r2SCAN run on Rb2NaEuF6 (space group I4/m) finished: size of the Na NMR quadrupolar coupling CQ = 0.134 MHz, highest nuclear quadrupole resonance frequency of sodium = 0.069 MHz
r2SCAN+rVV10 run on FrIrCl6 (space group R-3m) finished: formation energy from the elements = -1.05 eV atom⁻¹
r2SCAN+rVV10 run on KSnAsS5 (space group Pbam) finished: elastic stiffness C11 = 29.5 GPa, elastic stiffness C12 = 16.1 GPa, elastic stiffness C13 = 9.0 GPa, elastic stiffness C22 = 32.4 GPa, elastic stiffness C23 = 10.5 GPa, elastic stiffness C33 = 62.9 GPa
r2SCAN run on CaAgZn2 (space group Cmcm) finished: formation energy from the elements = -0.25 eV atom⁻¹